First-principles data

compound  symmetry  theory  polar optical phonon (POP) fraction of intrinsic electron scattering at 900 K [%]  n-type power factor anisotropy at 900 K (AMSET, best-axis peak over worst-axis value at the same doping)  n-type PF_max at 900 K (AMSET, best axis) [μW/(cm K²)]  n-type electrical conductivity from AMSET at a carrier density of 10¹⁹ cm⁻³ and T = 900 K [S/cm]  μe (n = 10¹⁹ cm⁻³, 900 K, AMSET) [cm² V⁻¹ s⁻¹]
GaLa3Te6  Cmc21, no. 36  AMSET without the carriers' screening of phonons (r²SCAN's bands fitted to HSE06's, with spin-orbit coupling)  97  6.8  10.7  9  6
Mg5SeS4  I4/mmm, no. 139  AMSET without the carriers' screening of phonons (r²SCAN's bands fitted to HSE06's, with spin-orbit coupling)  99  1.5  8.9  18  11
PbSiO3  R-3, no. 148  AMSET without the carriers' screening of phonons (r²SCAN's bands fitted to HSE06's, with spin-orbit coupling)  83  2.6  8.3  4  3
BiIn2GaS6  P21/m  AMSET without the carriers' screening of phonons (r²SCAN's bands fitted to HSE06's, with spin-orbit coupling)  96  12.6  7.1  5  3